Calculations on a potassium atom occupying a strontium lattice site (K_{Sr}) in Sr3Pt (space group P312, No. 149) (1 in every 18 substituted) with SevenNet-0 (machine-learned potential) yield a substitution energy of 0.78 eV.
With MACE-MPA-0 (machine-learned potential), we obtain for In substituting for Ga in La5Ga2 (space group C2/c) (1 in 8) a substitution energy of -0.03 eV.
With r²SCAN, we obtain for a gold atom occupying a rhodium lattice site (Au_{Rh}) (14-fold site) in Rh3Ga4 (space group R-3m, No. 166) (1 in every 12 substituted) a substitution energy of 1.30 eV.
Calculations on Ge substituting for C (site 3 of 8) in Ti3Si5C8 (space group Pm) (1 in 16) with GGA-PBEsol yield a substitution energy of 3.11 eV.
Calculations on Hg substituting for Zn (site 2 of 3) in CaMg2Zn9 (space group C2/m) (1 in 27) with LDA (remark: doubtful: it includes the strain energy of another functional's geometry) yield a substitution energy of 0.13 eV.
With r2SCAN+SOC, we obtain for a selenium atom occupying a phosphorus lattice site (Se_{P}) (site 3 of 3) in La2Ni4GeP3 (space group Cmm2, No. 35) (1 in every 9 substituted) (remark: doubtful: it includes the strain energy of another functional's geometry) a substitution energy of 0.31 eV.
Calculations on a substitutional indium impurity (In_{Ni}) in face-centered cubic nickel (1 in every 27 substituted) with PET-OMat-S (machine-learned potential) yield a substitution energy of 0.38 eV.
With GGA-PBEsol, we obtain for Sb substituting for Si (site 2 of 2) in BaSrMg2Si2 (space group P4mm) (1 in 16) a substitution energy of -0.98 eV.
Calculations on a gold atom occupying a platinum lattice site (Au_{Pt}) in CaLaPt4 (space group F-43m, No. 216) (1 in every 16 substituted) with r²SCAN yield a substitution energy of 0.60 eV.
Calculations on C substituting for Ge (site 2 of 7) in Sn2Si5Ge7 (space group P1) (1 in 14) with GGA-PBEsol yield a substitution energy of 1.30 eV.
With GGA-PBEsol, we obtain for a tellurium atom occupying a titanium lattice site (Te_{Ti}) in orthorhombic perovskite barium titanate (1 in every 6 substituted) a substitution energy of 7.23 eV.
Calculations on Fe substituting for Ag in L12 Pt3Ag (space group Pm-3m) (1 in 8) with r²SCAN yield a substitution energy of -1.14 eV.
With PET-OMat-S (machine-learned potential), we obtain for a titanium atom occupying a plutonium lattice site (Ti_{Pu}) in plutonium trichloride (space group P6_3/m, No. 176) (1 in every 6 substituted) (remark: doubtful: it relaxed to a cell whose proportions differ from the given one's by over 8%) a substitution energy of 2.49 eV.
With r2SCAN+rVV10, we obtain for a bismuth atom occupying a tin lattice site (Bi_{Sn}) in BaGaSnH (space group P3m1, No. 156) (1 in every 9 substituted) (remark: doubtful) a substitution energy of 0.23 eV.
Calculations on a zinc atom occupying a silver lattice site (Zn_{Ag}) in Ag2CdSiS2Se2 (space group C2, No. 5) (1 in every 8 substituted) with r2SCAN+D3(BJ)-ATM yield a substitution energy of 0.32 eV.
With r²SCAN, we obtain for an antimony atom occupying a sulfur lattice site (Sb_{S}) in SnSSe (space group P6_3mc, No. 186) (1 in every 8 substituted) (remark: doubtful: it includes the strain energy of another functional's geometry) a substitution energy of 1.99 eV.
Calculations on a germanium atom occupying a tellurium lattice site (Ge_{Te}) in 1T-hafnium ditelluride (space group P-3m1, No. 164) (1 in every 18 substituted) with rev-vdW-DF2 yield a substitution energy of 2.17 eV.
With HSE, we obtain for a chlorine atom occupying a nitrogen lattice site (Cl_{N}) (next to 2 Hf and 4 Sc) in Sc5Hf3N8 (space group R-3m, No. 166) (1 in every 16 substituted) (remark: doubtful: it includes the strain energy of another functional's geometry) a substitution energy of 4.32 eV.
With LDA, we obtain for a tin atom occupying an indium lattice site (Sn_{In}) (site 2 of 5) in In5AlAs4Sb2 (space group P3m1, No. 156) (1 in every 15 substituted) (remark: doubtful: it includes the strain energy of another functional's geometry) a substitution energy of 0.77 eV.
With r²SCAN, we obtain for a gold atom occupying a titanium lattice site (Au_{Ti}) in Ti2AlC MAX phase (1 in every 16 substituted) a substitution energy of 3.44 eV.
With r2SCAN+rVV10, we obtain for K substituting for Ba in BaCuAs (space group P213) (1 in 16) a substitution energy of 1.66 eV.
With MACE-MPA-0+D3(BJ) (machine-learned potential), we obtain for an oxygen atom occupying a nitrogen lattice site (O_{N}) (next to 2 Al and 2 Ga) in InGaAl2N4 (space group Amm2, No. 38) (1 in every 32 substituted) a substitution energy of -2.49 eV.
With LDA, we obtain for an iodine atom occupying a selenium lattice site (I_{Se}) in Sc4BiTe2Se (space group P2/m, No. 10) (1 in every 4 substituted) (remark: doubtful: it includes the strain energy of another functional's geometry) a substitution energy of 1.60 eV.
Calculations on a sulfur atom occupying a selenium lattice site (S_{Se}) (site 4 of 10) in Nb3Se5 (space group P1, No. 1) (1 in every 30 substituted) with r²SCAN yield a substitution energy of -0.41 eV.
With HSE, we obtain for a niobium atom occupying a chromium lattice site (Nb_{Cr}) in C15 TaCr2 (1 in every 16 substituted) a substitution energy of -0.48 eV.
With PET-OMat-S (machine-learned potential), we obtain for a cadmium atom occupying an indium lattice site (Cd_{In}) (5-fold site) in BaIrPdIn2 (space group Cmme, No. 67) (1 in every 12 substituted) a substitution energy of 0.53 eV.
With HSE, we obtain for a manganese atom occupying a copper lattice site (Mn_{Cu}) in Rh2CuAl (space group Fm-3m, No. 225) (1 in every 8 substituted) a substitution energy of -1.41 eV.
Calculations on Mo substituting for Ta in TaZnAl2 (space group P4/mmm) (1 in 8) with LDA (remark: doubtful: it includes the strain energy of another functional's geometry) yield a substitution energy of 0.34 eV.
Calculations on a niobium atom occupying a tungsten lattice site (Nb_{W}) in tungsten trioxide (space group P2_12_12_1, No. 19) (1 in every 8 substituted) with r²SCAN yield a substitution energy of 0.46 eV.
Calculations on N substituting for O (2-fold site) in Ba5V5O14 (space group P-3m1) (1 in 14) with OFR2 (remark: doubtful: it includes the strain energy of another functional's geometry) yield a substitution energy of 2.71 eV.
With GGA-PBEsol, we obtain for Si substituting for Al (next to 6 Al and 4 Ni) in CaNi5Al7 (space group C2) (1 in 14) a substitution energy of -0.28 eV.
Calculations on a zinc atom occupying a copper lattice site (Zn_{Cu}) (site 2 of 4) in PdCu4 (space group P4_2/m, No. 84) (1 in every 32 substituted) with MS1 (remark: doubtful: it includes the strain energy of another functional's geometry) yield a substitution energy of -0.67 eV.